Cu1 Ga1 N1 Sr1 [P4/nmm] | PET-OMat-S (machine-learned potential) (remark: without LO-TO splitting) | highest optical phonon frequency at Γ 691 cm⁻¹
Mo1 P4 Ta1 W2 [P3m1], $\mathrm{Bi_{W}}$ (site 1 of 2), site fraction 1/8 | BEEF-vdW | mean density of states in a window of roughly ±0.4 eV centred on E$_{F}$ 0.409 states/eV per atom
ordered In$_{0.4}$Ga$_{0.6}$Sb [I$\bar{4}$m2], (100) slab, 6.7 Å thick | HSE06 | theoretical energy band gap 0.50 eV; vs expt.: bulk In0.4Ga0.6Sb (alloy, F-43m): band gap 0.4 eV (polycrystal, 300 K, electrical and optical)
Cd4HgS5 [Imm2], (100) surface, 8.3 Å film | LDA | VBM depth below vacuum 6.09 eV
Mg2 S1 Te4 Zn3 [R3m] | LDA | hole conductivity effective mass (directional harmonic mean) 0.262 mₑ | modulus of rigidity (Hill average) 19.09 GPa | polycrystalline Young's modulus (Hill) 50.94 GPa | elastic modulus C$_{11}$ 83.68 GPa | elastic modulus C$_{12}$ 38.81 GPa
Ni7 Pd2 Rh1 [C2] | r2SCAN+rVV10 | mean density of states in a window of roughly ±0.4 eV centred on E$_{F}$ 1.092 states/eV per atom | electron spin polarization in an energy window around E$_{F}$ -71.42 % | largest local magnetic moment (spin contribution) 0.910 μB
Ca1 O2, film with its surfaces parallel to the (001) planes, around 14 Å in thickness | PBEsol | VBM depth below vacuum 3.89 eV
Al1 Li1 O2 [I4$_{1}$/amd], (110) slab, 8.2 Å thick | SCAN+rVV10 | VBM depth below vacuum 6.15 eV
Sb2 Sc2 Y1 Zr1 [I4mm], (100) slab, 8.3 Å thick | HSE06 | work function φ 3.43 eV
Al1 Fe6 Ga1 Ni8 [Cmmm] | PBEsol | E$_{form}$ -0.16 eV/atom
Mo1 Ni1 Ru1 [P2$_{1}$/m], (010) slab, 8.4 Å thick | r2SCAN+rVV10 | theoretical energy band gap 0.00 eV
Hf3 N8 Nb1 Zr3 [R$\bar{3}$m], $\mathrm{V_{Zr}}^{0}$, periodic cell with 30 atoms | r2SCAN | mean density of states in a window of roughly ±0.4 eV centred on E$_{F}$ 0.217 states/eV per atom